DFT results

crystal	space group	case	theory	remark	mean clamped-ion dielectric constant	long-wavelength refractive index n$_{∞}$ averaged over polarisation directions
Cu2SiS2Te	Imm2	at 8 GPa	PBEsol	doubtful	10.60	3.255
chalcopyrite AgAlTe$_{2}$	-	+1.6% (110) biaxial strain, out-of-plane dimension fixed	PBEsol	doubtful	9.204	3.034